When neutral Pt on the Fe site (Pt_{Fe}) in orthorhombic Ni5Pt2Fe (space group Cmmm) (32-atom cell) is calculated with DFT (r2SCAN), the mean radial shift ⟨Δr⟩ of the defect's first neighbours (negative if inward) is 0.039 angstrom and the displacement d_max of the most displaced host atom is 0.063 angstrom.